First-principles data

Compound & Space group & Functional & Remark & Formation energy [eV per atom] \\
\hline
Li$_2$HgSnTeSe$_3$ & #8 & HSE06 & doubtful: it includes the strain energy of another functional's geometry & -0.74 \\